First-principles data

LiZn, (001) film, about 7 Å thick by PBE → work function 3.3 eV
Hf3TaSSe7 (Cm), sheet, 2 layers by PBE → work function 5.0 eV
ZrBeSi (P63/mmc), (11-20) surface, 5.6 Å film by PBE → work function 4.3 eV
orthorhombic ordered TiSi0.5Ge0.5(100) surface (Pmn21), 9.2 Å thick film by PBEsol → work function 3.9 eV
hexagonal tantalum digermanide (TaGe2) (P6222), (0001) slab, 11.2 Å thick film by MS2 → work function 4.4 eV
rhombohedral Cu1 Ni1 Se1 Te1(11-20) surface (R3m), 5.5 Å thick film by PBEsol → work function 4.6 eV
ordered YCI0.5Br0.5, nanosheet by PBE → work function 4.4 eV
monoclinic Se4 Ta1 W1 (C2/m), nanosheet, layer count 2 by r²SCAN+rVV10 → work function 5.5 eV